First-principles data

optB88-vdW//rev-vdW-DF2 run on SiI3OC(CH3)(CHC(CH3)(O)) adsorbed on Co/Si-terminated CoSi2(110) (remark: the same calculation in rev-vdW-DF2 missed its lab check; a lower, chelated state may have been missed) finished: E_ad (negative = bound) = -2.21 eV, formation energy against CH4(g), H2O(g), SiH4(g), HI(g) and H2(g) = 0.49 eV
r²SCAN+rVV10//rev-vdW-DF2 run on Si/Ti-terminated Ti5Si3(0001) with an adlayer of F atoms, slab area 1.44 × 10⁻¹⁴ cm² per cell (remark: not checked against measurements; lies above a mixture of thinner and denser layers in rev-vdW-DF2; run without spin, with rev-vdW-DF2's change with spin added; the program warned about an electronic state) finished: average formation energy per adsorbate at a coverage of 10.4 nm⁻², relative to gas-phase F2 = -4.31 eV
r²SCAN molecular dynamics run on Si3N4, recoiling N atom, β-Si3N4 structure, on a threefold axis, bonded to 3 Si, 182-atom cell at 0 K, kicked along [-0.81 1 -0.19 -0.42], 18° from pointing at a bonded neighbour, on a line that passes 0.6 Å from the Si atom 1.6 Å ahead, one trajectory after a recoil of 32.6 eV finished: number of N lattice sites left unoccupied = 1, number of Si lattice sites left unoccupied = 0.00, number of displaced atoms remaining (interstitial, off-site or antisite) = 2, like-atom replacement count = 0.00, final PKA distance d_final from its starting site = 3.1 Å
ωB97M-V//ωB97X-D3(BJ) run on F⁻ formation from gaseous TaF(NH2) by electron-induced ion-pair dissociation, leaving Ta(NH2)⁺ (remark: not checked against measurements; a ground state's spin is unsure) finished: thermochemical threshold at 0 K = 10.22 eV